DFT results

Crystal & Case & Theory & Remark & Harmonic vibrational frequency [1/cm] \\
\hline
α-cristobalite SiO2(101) with 4.9 single silanols per nm² & band of the bend of OH bonded to Hf and Si (one mode per cell) at the reacting site after the step Hf-O-H* + Ti(OMe)4 → Hf-O-Ti(OMe)3* + MeOH (earlier: HfCl4 binds at O-H and loses Cl as HCl, then H2O replaces the grafted group's Cl with OH, releasing HCl (three times)), 1.6 nm² cell & GGA-PBEsol & such values missed their lab check in r2SCAN+rVV10; the product may have lower forms & 969 \\